DFT results

| Compound | System | Method | Remark | max. Ar depth relative to the highest host atom (positive below, negative above) [Å] |
|---|---|---|---|---|
| hydrogen-terminated silicon (100) in the 2×1 reconstruction (one H at each end of every dimer) | one impact of a neutral 50 eV Ar atom, along the surface normal, aimed 0.1 Å off the midpoint of the widest opening between the top atoms, line of flight 1.91 Å from Si 1.2 Å down and 0.15 Å from Si 2.5 Å down from the top, substrate at 0 K | r2SCAN molecular dynamics | the slab is thin for this impact; one trajectory, not a mean | 3.72 |